Calculated properties

When a Si dangling bond (backed by two Si and one O) near the interface of SiO2 on Si(001) (model 3) (0.7 Å into the Si from interface 2, total charge 0, reaction: Si• + H2O → Si-OH + H) is calculated with LC-ωPBE (remark: one path at one site in one model; the released atom ends up bonded, not free; an end point may not be fully relaxed; the path dips below its end; not checked against measurements), the energy difference between final and initial states, E_f − E_i is -0.78 eV.

When one Ru atom adsorbed on two Ag monolayers grown pseudomorphically on Mo(110) is calculated with transition-state theory on PBEsol with r²SCAN+rVV10's prefactor (remark: not checked against measurements; the added element's arrangement is assumed; the prefactor is assumed, and may be tenfold off), the atomic exchange rate per path, adatom with surface atom, at 25 °C is 0.058 s⁻¹, the atomic exchange rate per path, adatom with surface atom, at 100 °C is 34 s⁻¹, the atomic exchange rate per path, adatom with surface atom, at 250 °C is 47000 s⁻¹ and the atomic exchange rate per path, adatom with surface atom, at 400 °C is 2.6e+06 s⁻¹.

When Ni on Ru's site at the top of the slip by 1/3[1-100] on (0001) in Ru (P63/mmc) is calculated with RPBE on r²SCAN geometries (remark: not checked against measurements; the reference site may not be converged), the E_seg at the site nearest the fault plane, negative for binding is -0.325 eV.

When a surface O atom (bonded to Si, and to Hf of the adsorbate; 0.3 Å below the adsorbate-free surface's top heavy atom) beside the adsorbed product of the step O-HfCl3* + glycol → O-HfCl2(OCH2CH2OH)* + HCl (earlier: HfCl4 binds at O-H and loses Cl as HCl) on silanol-terminated SiO₂ (α-cristobalite, (101) face) with 4.9 single ≡Si–OH sites per nm² (surface coverage 0.61 nm⁻²) is calculated with r²SCAN ΔSCF on r²SCAN+rVV10 geometries (remark: its lab check passed, but had no case like this; the product may have lower forms), the O 1s BE (vs. E_vac of the adsorbate-free surface, one-point calibration to experiment) is 537.05 eV, the O 1s relative binding energy (substrate line set to zero) is -0.92 eV, the initial-state contribution to the O 1s core-level shift relative to the substrate peak is -0.28 eV and the core-hole screening contribution to the O 1s BE shift relative to the substrate signal is -0.64 eV.

When Ca1 Cu2 Ge2 (#139) is calculated with LAK (remark: not checked against measurements), the specific Sharvin conductance, (001) plane is 0.676 ×10¹⁵ S/m², the specific Sharvin conductance, (100) plane is 0.541 ×10¹⁵ S/m², the specific Sharvin conductance, (110) plane is 0.541 ×10¹⁵ S/m², the specific Sharvin conductance, (101) plane is 0.571 ×10¹⁵ S/m², the specific Sharvin conductance, (111) plane is 0.555 ×10¹⁵ S/m² and the ballistic conductance per area, mean over all planes is 0.595 ×10¹⁵ S/m².

When single copper adatom on suspended monolayer HfSe₂ (1T polytype) without defects is calculated with rev-vdW-DF2 on r²SCAN+rVV10 geometries (remark: the same calculation in r2SCAN+rVV10 missed its lab check; may not be converged), the saddle-point energy for permeation relative to the free atom is -0.73 eV.

When a hydrogen interstitial defect complexed with a nitrogen-for-oxygen substitution in Ga1 In1 O4 Zn1 (#10) (Ga and Zn ordered in rows, charge 0, Cs symmetry, local vibrational mode: the 2nd highest of 3, a bend or wag of H across its bond to N) is calculated with HSE06 at r²SCAN's lattice, the ν_harm is 993 1/cm.

We ran rev-vdW-DF2 on cyclo[CH₂CH₂CH₂CH₂CH₂CH₂CHCH](ads) on Ir(111) and found that its ΔZPVE on adsorption is 0.01 eV, its total net Bader charge summed over the adsorbate atoms is 0.07 e, its work function shift on adsorption at 1 adsorbate per 1.03 nm² is -1.17 eV and its highest unscaled harmonic adsorbate frequency ω_max is 2991 1/cm.

When gaseous Co(SiCl3)(CO)2 (name: dicarbonyl(trichlorosilyl)cobalt) is calculated with ωB97M-V//ωB97X-D3(BJ) (remark: not checked against measurements; a ground state's spin is unsure), the adiabatic ionization energy is 7.17 eV and the electron affinity (adiabatic) is 2.52 eV.

We ran DFT-HSE06 on gamma TiAl (r2SCAN-optimized geometry) and found that its ρλ along the a axis at constant λ is 8.85 ×10⁻¹⁶ Ω m², its c-axis ρ₀λ figure of merit in the constant-mean-free-path approximation is 11.7 ×10⁻¹⁶ Ω m² and its resistivity-mean free path product ρλ in the constant-λ approximation (from the orientationally averaged conductivity) is 9.64 ×10⁻¹⁶ Ω m².

When vacancy-mediated migration of tin in Co1 Si2 (#225) (replacing silicon, with a silicon-site vacancy as its partner) is calculated with optB86b-vdW on r²SCAN geometries (remark: not checked against measurements; a structure wasn't relaxed in its final electronic state; activation energies built on it missed their lab check), the E_m (3D) is 1.34 eV and the highest transition-state energy among the impurity hops, referenced to the ground-state impurity–vacancy complex is 1.34 eV.

When the aqueous cleavage of the Si-Cl bond of Si(SiH3)3-Cl (a cluster model of silicon after a halogen's etch) by F⁻ (2 further explicit waters, etchant at 1 mol/L, associative path) is calculated with DLPNO-CCSD(T)/CBS//B3LYP-D4 plus ωB97M-V/SMD solvation (remark: this method missed its lab check), the ΔG(separated reactants → reactant complex) at 25 °C is 33.2 kJ/mol, the ΔG of the adduct intermediate with respect to the separate reactants at 25 °C is -33.9 kJ/mol and the ΔG_PC relative to isolated reactants (T = 25 °C) is -47.6 kJ/mol.

When the gas-phase reaction ScCp2(NiPr2) → ScCp2 + NiPr2 is calculated with a collision-limit estimate on ωB97M(2)//PBE0-D3(BJ) (remark: not checked against measurements), the maximum possible log10 k∞ at 200 °C, k∞ in s⁻¹ is -13.0, the maximum possible log10 k∞ at 300 °C, k∞ in s⁻¹ is -7.1 and the maximum possible log10 k∞ at 400 °C, k∞ in s⁻¹ is -2.9.

We ran scalar-relativistic CCSD(T) on a pair of neutral Cr and Mo atoms in vacuum (lowest-energy electronic solution found, vs. two non-interacting atoms) (remark: not checked against measurements) and found that its two-body interaction energy at 0.3 Å separation is 6828.1 eV, its two-body interaction energy at 0.35 Å separation is 4548.7 eV, its two-body interaction energy at 0.4 Å separation is 3165.1 eV, its two-body interaction energy at 0.45 Å separation is 2273.0 eV, its two-body interaction energy at 0.6 Å separation is 941.7 eV and its two-body interaction energy at 0.7 Å separation is 525.7 eV.

When a Cl atom (bonded to Ge; Cl-Ge 2.13 Å; one of 3 alike) of intact adsorbed GeCl4 on Al₂O₃ (amorphous, 7.2 surface OH per nm²) (surface coverage 0.90 nm⁻²) is calculated with r²SCAN ΔSCF on r²SCAN+rVV10 geometries (remark: its lab check passed, but had no case like this; one small patch, and a learned potential made the glass; the surface is metastable, as it has a lower form; a bond of the surface opens), the Cl 2p3/2 BE (vs. E_vac of the adsorbate-free surface, one-point calibration to experiment) is 204.54 eV.

When Ca1 In1 Pt1 (#62) (geometry optimized at the r²SCAN level, axis convention b < a < c) is calculated with DFT-HSE06, the ⟨v_F⟩ is 7.70 ×10⁵ m/s.

When the ligand transfer F* + SiCl2(CH3)2 → Cl* + SiFCl(CH3)2, which hands Cl to a top Al atom (originally bonded to 5 F) on α-AlF₃(011̄2), five-coordinated site (lateral cell area of 1.92 nm²) is calculated with r²SCAN+rVV10 (remark: this method missed its lab check on barriers; the ligand ends on another atom), the max_(i<j) (E_j − E_i) along the reaction path, including desorption is 1.08 eV.

We ran DFT (LDA) on HfO₂ (polar orthorhombic Pca2₁) doped with B on 6.25% of the cation sublattice and charge-balanced by vacancies on 1.56% of O sites (σ = 0, Hf₃₀B₂O₆₃ SQS (one configuration), homogeneous P reversal through P4_2/nmc) (remark: not checked against measurements; the tetragonal structure is distorted) and found that its polarization reversal barrier is 82.3 meV per formula unit, its end-point energy difference of the switching path (final minus initial) at fixed dopant arrangement is 16.2 meV per formula unit and its P_sp (half the switching charge along c) is 50.7 μC cm⁻².

We ran DFT-PBEsol on Sn-doped BaTiO₃ perovskite (4 Sn replacing Ti per 8 f.u.) (single SQS, fully relaxed, space group Cc, pseudocubic a ≤ b ≤ c) (remark: not checked against measurements) and found that its a is 4.054 Å, its b is 4.060 Å, its c lattice parameter is 4.060 Å, its volume per formula unit is 66.82 Å3, its mean octahedron–anion–octahedron bond angle is 176.3 ° and its largest departure of a unit-cell angle from 90° is 0.1 °.

We ran r²SCAN+rVV10 on tetragonal (P4mm) BaTiO₃(001) sandwiched between SrO-terminated SrRuO₃(001) electrodes under short-circuit conditions (17 cation planes thick, ending in TiO2, cubic perovskite SrRuO3 strained to fit the film, abrupt single-domain model, with Al in place of all the outermost cations at its top interface, polarized toward the top interface, planes counted from the interface that the polarization points away from) (remark: not checked against measurements) and found that its cation ⟨q_Bader⟩ in cation layer 13 is 2.29 e, its cation ⟨q_Bader⟩ in cation layer 14 is 1.56 e, its cation ⟨q_Bader⟩ in cation layer 15 is 2.29 e, its cation ⟨q_Bader⟩ in cation layer 16 is 1.55 e and its cation ⟨q_Bader⟩ in cation layer 17 is 2.52 e.

When the nonpolar orthorhombic Pbcn polymorph of HfO₂ at cation fractions of 3.12% Y and 3.12% Ta (zero external stress, random alloy modelled by one Hf₃₀YTaO₆₄ SQS) is calculated with DFT-PBEsol (remark: not checked against measurements), the smallest pseudocubic lattice constant is 4.912 Å, the intermediate pseudocubic lattice constant is 5.204 Å and the longest edge of the pseudocubic cell is 5.718 Å.

We ran rev-vdW-DF2 on the (110) surface of Al1 Mo3 (#223) (outer planes as cut: Al2/Mo2/Mo2/Mo2 at depths of 0.0/0.9/1.8/2.6 Å) (remark: not checked against measurements) and found that its surface energy per unit area (at mid-range chemical potentials) is 2.51 J m⁻², its surface energy per unit area (Al-poor limit) is 2.64 J m⁻² and its surface energy per unit area (Al-rich limit) is 2.38 J m⁻².

When Ba1 Pt5 (#191) (r2SCAN-optimized geometry) is calculated with LAK, the ρλ along the a axis at constant λ is 17.4 ×10⁻¹⁶ Ω m², the c-axis ρ₀λ figure of merit in the constant-mean-free-path approximation is 10.4 ×10⁻¹⁶ Ω m² and the resistivity-mean free path product ρλ in the constant-λ approximation (from the orientationally averaged conductivity) is 14.2 ×10⁻¹⁶ Ω m².

When the reaction Mo((CH3)3CN)* → Mo* + (CH3)3CN* on Mo/Si-terminated tetragonal MoSi2(110) is calculated with r²SCAN+rVV10//rev-vdW-DF2 (remark: this method puts whole depositions too far uphill), the reaction energy for separately adsorbed reactants and products is -0.20 eV.